Computed values

Within dielectric-dependent PBE0, 1L MoS₂ covered by a-Al₂Zn₂O₅ (remark: a learned potential made the glass; this method failed its lab check) is found to have a calculated insulator bandgap Eg of 5.299 eV.

Within dielectric-dependent PBE0, GaN covered by a-Al₀.₉Y₀.₁O₀.₉₁N₀.₃₉ (remark: a learned potential made the glass) is found to have a calculated insulator bandgap Eg of 5.248 eV.

Within dielectric-dependent PBE0, amorphous Sc0.9Al0.1O1.5 on GaAs (remark: a learned potential made the glass; this method failed its lab check) is found to have a calculated insulator bandgap Eg of 5.960 eV.

Within dielectric-dependent PBE0, SiGe₃ covered by a-Al₀.₉Ge₀.₁O₁.₅₅ (remark: a learned potential made the glass; this method failed its lab check) is found to have a calculated insulator bandgap Eg of 7.010 eV.

Within dielectric-dependent PBE0, 1L WSe₂ covered by a-Ge₀.₉Zr₀.₁O₂ (remark: a learned potential made the glass; this method failed its lab check) is found to have a calculated insulator bandgap Eg of 6.525 eV.

Within dielectric-dependent PBE0, 1L MoS₂ covered by a-Hf₂Ta₂O₉ (remark: a learned potential made the glass; this method failed its lab check) is found to have a calculated insulator bandgap Eg of 5.878 eV.

amorphous Tb0.7Zr0.3O1.65 on GaAs was studied in dielectric-dependent PBE0 (remark: a learned potential made the glass; this method failed its lab check; 4f levels left out), where its calculated insulator bandgap Eg equals 5.709 eV.

Within dielectric-dependent PBE0, Ge₇Sn covered by a-Tb₀.₆P₀.₄O₁.₉ (remark: a learned potential made the glass; this method failed its lab check; 4f levels left out) is found to have a calculated insulator bandgap Eg of 7.280 eV.

4H-SiC covered by a-Y₀.₈B₀.₂O₁.₅ was studied in dielectric-dependent PBE0 (remark: a learned potential made the glass), where its calculated insulator bandgap Eg equals 6.098 eV.

amorphous Al0.8Be0.2O1.4 on 4H-SiC was studied in dielectric-dependent PBE0 (remark: a learned potential made the glass), where its calculated insulator bandgap Eg equals 7.332 eV.

Within dielectric-dependent PBE0, 4H-SiC covered by a-Ta₀.₆Hf₀.₄O₂.₃ (remark: a learned potential made the glass) is found to have a calculated insulator bandgap Eg of 5.631 eV.

amorphous La0.8Zr0.2O1.16N0.29 on 4H-SiC was studied in dielectric-dependent PBE0 (remark: a learned potential made the glass), where its calculated insulator bandgap Eg equals 3.553 eV.